First-principles data

Crystal  System  Method  Remark  Result
neutral Si–Ge bond hydrolysis in Si(GeH3)(OH)2–GeH3 (SiGe cluster model) in water  direct mechanism in pure water, no adduct, 6 extra explicit H2O, alternative to the lowest-energy path found  ωB97M-V/C-PCM//B3LYP-D4  this method missed its lab check; ωB97M-V's barriers for Ge and SiGe are far above those from measured etch rates  Gibbs energy barrier at 25 °C (largest rise from the reactants or any minimum reached first) 79.5 kJ/mol
Si–O bond cleavage in Si(OSiH3)(OH)2-OH (SiO2 cluster model) by two HF molecules in aqueous solution  3 extra explicit H2O, [preassociated etchant] = 1 M, associative mechanism  ωB97M-V/C-PCM//B3LYP-D4  this method missed its lab check  Gibbs energy barrier at 25 °C (largest rise from the reactants or any minimum reached first) 66.4 kJ/mol; log10 of the Eyring rate per bond in s⁻¹ (25 °C, 1 mol/L of preassociated etchant) 1.2
GeH(GeH3)(OH)-GeH3 + H2O + H3O⁺ in water, Ge-Ge bond cleavage by acid hydrolysis (cluster model of germanium)  adduct-free direct pathway, 1 M etchant, 3 added explicit waters  PBE0-D3(BJ)/SMD//B3LYP-D4  this method missed its lab check; probably too high, as the hydronium must stay beside the bond; ωB97M-V's barriers for Ge and SiGe are far above those from measured etch rates  Gibbs energy barrier at 25 °C (largest rise from the reactants or any minimum reached first) 168.3 kJ/mol; log10 of the Eyring rate per bond in s⁻¹ (25 °C, 1 mol/L of etchant) -16.7
breaking of the germanium-germanium bond in GeH2(GeH3)-GeH3 (a molecular model of germanium) by the HF2⁻ ion in water  adduct-free direct pathway, 1 M etchant, 2 added explicit waters  ωB97M-V/SMD//B3LYP-D4  this method missed its lab check; a lower path may exist; ωB97M-V's barriers for Ge and SiGe are far above those from measured etch rates  Gibbs energy barrier at 25 °C (largest rise from the reactants or any minimum reached first) 145.7 kJ/mol; log10 of the Eyring rate per bond in s⁻¹ (25 °C, 1 mol/L of etchant) -12.7; log10 of the second-order Eyring rate constant per bond in L mol⁻¹ s⁻¹ (25 °C, dilute limit) -12.7
aqueous cleavage of the B-O bond of B(OH)F-OSi(OH)3 (a cluster model of borosilicate glass) by HO2⁻ (keeping its O-O bond)  associative attack at 1 molar etchant, with 3 more water molecules included explicitly  ωB97M-V/SMD//B3LYP-D4  this method missed its lab check  Gibbs energy barrier at 25 °C (largest rise from the reactants or any minimum reached first) 80.9 kJ/mol; log10 of the Eyring rate per bond in s⁻¹ (25 °C, 1 mol/L of etchant) -1.4
the aqueous cleavage of the Ge-Si bond of Ge(SiH3)2(OH)-SiH3 (a cluster model of SiGe) by NH2O⁻  3 further explicit waters, etchant at 1 mol/L, an alternative to the lowest path found, direct path with no adduct  PBE0-D3(BJ)/SMD//B3LYP-D4  this method missed its lab check; ωB97M-V's barriers for Ge and SiGe are far above those from measured etch rates  Gibbs energy barrier at 25 °C (largest rise from the reactants or any minimum reached first) 91.7 kJ/mol
the aqueous cleavage of the Si-H bond of SiH(OH)2-H by F⁻  3 further explicit waters, etchant at 1 mol/L, associative path  PBE0-D3(BJ)/SMD//B3LYP-D4  this method missed its lab check  Gibbs energy barrier at 25 °C (largest rise from the reactants or any minimum reached first) 68.8 kJ/mol; log10 of the Eyring rate per bond in s⁻¹ (25 °C, 1 mol/L of etchant) 0.7
the aqueous cleavage of the Ge-H bond of GeH3-H by acid hydrolysis with H3O⁺  3 further explicit waters, etchant at 1 mol/L, direct path with no adduct  ωB97M-V/C-PCM//B3LYP-D4  this method missed its lab check; ωB97M-V's barriers for Ge and SiGe are far above those from measured etch rates  Gibbs energy barrier at 25 °C (largest rise from the reactants or any minimum reached first) 147.5 kJ/mol; log10 of the Eyring rate per bond in s⁻¹ (25 °C, 1 mol/L of etchant) -13.0